Calculated properties

With vdW-DF-cx, we obtain for the (110) surface of MgZrPdZn (space group F-43m) (18.3 Å film) a near-Fermi-level density of states (DOS, window half-width ≈ 0.2 eV) of 0.565 states/eV per atom. Calculations on the (110) surface of V3Mo2Ru (space group P4/mmm) (4.3 Å film) with HSE06 (remark: doubtful) yield a near-Fermi-level density of states (DOS, window half-width ≈ 0.2 eV) of 0.768 states/eV per atom. Calculations on Al2Ge2Yb (space group P-3m1) with HSE12s+SOC yield a near-Fermi-level density of states (DOS, window half-width ≈ 0.2 eV) of 0.107 states/eV per atom. Calculations on a two-dimensional (2D) nanosheet of NbSe5 (space group Cmcm) (layer number N = 1) with rVV10 yield a near-Fermi-level density of states (DOS, window half-width ≈ 0.2 eV) of 0.359 states/eV per atom. With PBEsol, we obtain for a (010) slab of CLaSc (space group Pmmn) (18.3 Å thin film) a near-Fermi-level density of states (DOS, window half-width ≈ 0.2 eV) of 1.040 states/eV per atom. Calculations on a (100) film of Rh5Ge3 (about 14 Å thick, with Pd for the outermost Rh) with optPBE-vdW yield a near-Fermi-level density of states (DOS, window half-width ≈ 0.2 eV) of 0.588 states/eV per atom. With PBEsol, we obtain for the (10-10) surface of TiPdIn (space group P63/mmc) (12.0 Å film) a near-Fermi-level density of states (DOS, window half-width ≈ 0.2 eV) of 1.020 states/eV per atom. With HSE06, we obtain for a (11-20) slab of Ag3Al3Cu2 (space group R3m) (4.2 Å thin film) (remark: doubtful) a near-Fermi-level density of states (DOS, window half-width ≈ 0.2 eV) of 0.308 states/eV per atom.